Crystal	Space group	Case	Theory	Remark	Result
zinc-blende gallium arsenide	-	Ag_i	r²SCAN with HSE06 band edges	a lower state may be missing	highest stable defect charge state 1 e; lowest stable charge state 0.00 e
Al substituting for Co at the Σ9 (221)[1-10] symmetric tilt grain boundary in fluorite CoSi2	-	one solute atom per 1.27 nm²	DFT-PBEsol	not checked against measurements; the fracture surfaces are metastable	effect of solute on work of separation, per solute atom, Rice-Wang (positive = cohesion-enhancing, negative = embrittling), without solute rearrangement to other surface sites -0.64 eV
zirconium monosilicide	Cmcm, No. 63	0.2 at.% excess Zr	RPBE + dilute-defect thermodynamics	the same calculation in r2SCAN missed its lab check on diffusion in compounds; a lower path may exist	Q_eff (Zr vacancy, ∥ c, 300 °C), formation plus migration 7.07 eV; Q_eff ∥ c (300 °C, Si antisite-vacancy pair, formation + migration) 12.79 eV; apparent activation energy for diffusion parallel to c by the Zr interstitial mechanism at 300 °C, formation and migration energies combined 7.18 eV
clean Si0.5Ge0.5(001)-2×1	-	band of the Si-Ge stretch of GeH3 bonded to Si (mixed with the motion of the slab's own bonds; one mode per cell) at the reacting site after the step GeH4(g) → GeH3* + H* (at the two atoms of one dimer (bare Si and bare Si)), 2.5 nm² cell	DFT-PBEsol	not checked against measurements; the product may have lower forms; rough, from few k-points	total in-plane IR intensity per cell (both components added) 0.4 km/mol
amorphous Si3N4 with 4.3 NH2 and 4.3 NH per nm²	-	butyltrihydroxysilane adsorbed, 1.16 nm² cell	r²SCAN+rVV10	one patch of a glass that a learned potential made; the slab has a lower form	adsorption-induced change in cell dipole moment, positive with the positive end outward -0.56 e Å; shift in the adsorption energy due to zero-point vibrations 0.10 eV; ΔS_ads^harm at 250 °C, 1 bar -232 J/(mol K)
Al0.67Sc0.33N (wurtzite), Y content 16.7% of cation sites	-	(0001) film at -1% biaxial strain, one quasi-random Al24Sc16Y8N48 cell	DFT (r2SCAN)	not checked against measurements	piezoelectrically stiffened longitudinal sound velocity along the c axis 7.84 km s⁻¹
amorphous GaZnO_x (Ga/Zn = 5/1)	-	Ga atom (neighbours O at 1.79, 1.83, 1.89 and 1.89 Å; nearest metal Ga at 3.00 Å; 4.53 Å from the defect) at an O vacancy holding one H (charge 0; as H on metal; the missing O was bonded to 2 Ga and 1 Zn; nearest metals Ga at 1.8 Å, Ga at 2.0 Å, Zn at 2.4 Å, Ga at 3.1 Å and Ga at 3.1 Å)	LAK on r²SCAN geometries	not checked against measurements; a learned potential made the glass; the isotropic part lacks core polarization; this form is never the stable one in HSE06	isotropic hyperfine coupling a_iso of gallium-69 53.5 MHz; smallest-magnitude ⁶⁹Ga A-tensor principal value 49.6 MHz; principal ⁶⁹Ga hyperfine coupling constant of intermediate magnitude 50.3 MHz; ⁶⁹Ga HFC tensor principal value of greatest magnitude 60.7 MHz
GaN (P63mc) with Si on 1.39% of the Ga sites (6.1×10²⁰ cm⁻³)	-	periodic array of neutral dopants, at the undoped r2SCAN lattice, no spin-orbit coupling	LAK on r²SCAN geometries	the same calculation in HSE06 missed its lab check	Fermi level position above the VBM 3.619 eV; energy upshift ΔE of the fundamental absorption edge 1.041 eV; optical (conductivity) effective mass of electrons 0.374 m0; Drude plasma frequency 1.50 eV
the reaction cyclo[C(CH2CH3)CH2CH2CH2CH2CH]* → cyclo[C(CH2CH3)CH2CH2CH2CHCH]* + H* on Ru(10-15)	-	-	optB88-vdW//rev-vdW-DF2	the same calculation in rev-vdW-DF2 missed its lab check	barrier height from the adsorbed reactant to the transition state 0.08 eV; transition-state energy relative to the gas-phase reactant -1.99 eV
amorphous In-Zn oxide (In:Zn = 1:2)	-	O atom (bonded to 1 In and 3 Zn; 3.18 Å from the defect) at an O vacancy holding one H (charge +1; as H on metal; the missing O was bonded to 1 In and 3 Zn; nearest metals Zn at 1.6 Å, Zn at 2.3 Å, In at 2.3 Å, Zn at 2.9 Å and Zn at 3.6 Å)	LAK on r²SCAN geometries	such values missed their lab check; a learned potential made the glass; includes a lasting rearrangement of the glass	¹⁷O C_Q 2.07 MHz
the third transition state in the aqueous cleavage of the Ge-O bond of Ge(OH)3-OGe(OH)3 (a cluster model of GeO2) by HF2⁻ with NH4⁺	-	3 further explicit waters, etchant at 1 mol/L, its parts already together, associative path; at this point: Ge-O breaks	B3LYP-D4/C-PCM	-	Ge–O(leaving group) distance 2.702 Å; imaginary frequency magnitude 80 cm-1
(101)-oriented α-cristobalite SiO2 with 4.9 single surface silanol groups per square nanometer	-	etch step (*O)2ZrF2 + H2O(g) → (*O)ZrF2(OH)···*OH (H2O adding across the Zr-O back bond; once the site has reacted with 1 HF; Zr in place of the reacting Si atom; the site also has a dative bond to *OH), 1.63 nm² cell	r²SCAN+rVV10	-	Zr-O distance at the transition state (a bond that the reaction forms) 2.09 Å; O-H distance at the transition state (a bond that the reaction forms) 1.11 Å; scissile O–H bond length in the transition structure 1.35 Å; TS imaginary frequency (lower bound) 447 cm-1
an O vacancy holding one H in amorphous In-Ga oxide (In:Ga = 1:5)	-	charge +1, with H bonded to Ga at 1.59 Å, and 2.59 Å from the nearest O	DFT (r2SCAN)	a learned potential made the glass; this method's wavenumbers just missed their lab check	largest harmonic wavenumber of the hydrogen vibrations 1794 cm-1; net atomic charge of H from Bader analysis -0.45 e
the gas-phase dissociative electron attachment e⁻ + GaCl2(NH2) → GaCl(NH2)⁻ + Cl	-	-	PBE0-D3(BJ)//ωB97X-D3(BJ)	not checked against measurements	thermochemical onset at 0 K 2.09 eV
β-molybdenum disilicide	P6222, No. 180	B_i	hybrid DFT (HSE06)	an unsure finite-size correction; a lower state may be missing; a charge may not be stable; this method missed its lab check on levels	zero-phonon line for hole capture in charge state +2 0.32 eV; lattice relaxation energy for hole capture by the +2 charge state 0.09 eV; photoluminescence peak energy for radiative recombination of a valence-band hole with the defect in charge state +2 0.23 eV; emission FWHM at room temperature for hole capture in charge state +2 0.16 eV
wurtzite AlN with In on 33.3% of the cation sites	-	(0001) film at 0% biaxial strain, one quasi-random Al32In16N48 cell	r²SCAN+rVV10	not checked against measurements	piezoelectrically stiffened longitudinal sound velocity along the c axis 8.47 km s⁻¹